Simulation summary

According to r2SCAN with semicore states, a Ga atom (bonded to 4 O at 1.81 to 1.86 Å) in amorphous InGaZnO4 of low density (4.75 g/cm³) (defect-free, quenched sample 3) (remark: such values missed their lab check; a learned potential made the glass) has a C_Q(⁷¹Ga) of 12.4 MHz.